Simulation summary

crystal	symmetry	system	theory	remark	result
Co3B	Pnma	(100) surface, 7.6 Å film	DFT (PBEsol)	-	mean nearest-neighbour (NN) spacing 1.984 Å; vertical distance between the film's topmost and bottommost nuclei 6.931 Å; shortest nearest-neighbor distance 1.886 Å
ordered Ga2Te2.5S0.5	P1	-	DFT (LDA)	doubtful: it includes the strain energy of another functional's geometry	E_f -0.3 eV per atom
VSe2	P-3m1	-	DFT (r2SCAN)	not the ground state	magnetic moment per atom 0.3 Bohr magnetons per atom
Ag2S	Pn-3m	-	DFT (PBE)	-	max. Γ phonon freq. (computed cell) 353.1 cm^-1